First-principles data

Formula; System; Functional; Remark; Bader charge on the Rh atom [e]; Bader region volume of the Rh atom [Å³]; Magnetic moment on Rh [μB]; Distance between Rh and the closest atom [Å]
substitutional Rh on the Ti site in amorphous Ti38B25N37; mean over sites; DFT-r2SCAN; a learned potential made the glass; -0.06; 17.0; 0.0; 2.07